{"compound": "Ti6SiC2", "space_group": "P-6", "method": "revTPSS", "remark": "doubtful: it includes the strain energy of another functional's geometry", "ΔE_f [eV/atom]": -0.63}
{"compound": "Cs2Ag2TiTe4", "space_group": "P2", "method": "DFT-r2SCAN", "electron effective mass m* [m0]": 0.75}
{"compound": "NiNa2Se2", "space_group": "Cmc21", "method": "DFT-PBEsol", "V/N [Å^3/atom]": 20.9}
{"compound": "NiCo5NbTa", "space_group": "P4/mmm", "system": "Fe(Co) (next to 8 Co and 4 Nb), site fraction 1/20", "method": "DFT-r2SCAN", "lattice parameter a [Å]": 3.641, "cell length c [Å]": 7.182, "doped-site bond distance d_avg, averaged over the 12 nearest neighbours [Å]": 2.584}
{"compound": "scheelite-type VScO4", "system": "Pb(V), x_Pb = 25%", "method": "DFT-r2SCAN", "net spin magnetic moment per cell [Bohr magnetons]": 1, "largest local magnetic moment (spin contribution) [Bohr magnetons]": 0.221}
{"compound": "rutile SnO2", "space_group": "P42/mnm", "system": "P(O), x_P = 3.12%", "method": "WC", "net spin magnetic moment per cell [Bohr magnetons]": 0.956, "largest local magnetic moment (spin contribution) [Bohr magnetons]": 0.308}
{"compound": "Fe4Co3Ni", "space_group": "Pmmm", "system": "neutral Co vacancy (14-fold site), 32-atom cell", "method": "DFT-r2SCAN", "mean density of states in a window of roughly ±0.4 eV centred on E_F [states/eV per atom]": 0.697, "degree of spin polarisation around E_F [%]": -60.28, "net spin magnetic moment per cell [Bohr magnetons]": 72.04, "largest local magnetic moment (spin contribution) [Bohr magnetons]": 3.178}
{"compound": "(110)-oriented BSi2As surface", "space_group": "I-42d", "system": "film 7.2 angstroms in thickness", "method": "DFT-r2SCAN", "E_vac − E_F [eV]": 4.68}
{"compound": "MoRh4", "space_group": "I4/m", "system": "(110) surface, 8.5 Å film", "method": "rev-vdW-DF2", "E_vac − E_F [eV]": 4.82}
{"compound": "(100)-oriented Co3Si surface", "space_group": "Pmmn", "system": "film 5.9 angstroms in thickness", "method": "DFT-HSE06", "E_vac − E_F [eV]": 4.64}
{"compound": "AlPd2Y", "space_group": "P63/mmc", "system": "Si(Al), site fraction 1/8", "method": "DFT-PBEsol", "mean density of states in a window of roughly ±0.4 eV centred on E_F [states/eV per atom]": 0.531}
{"compound": "Zr3TaPt2Ge4", "space_group": "Cm", "method": "SevenNet-0 (machine-learned potential)", "bulk modulus K [GPa]": 134}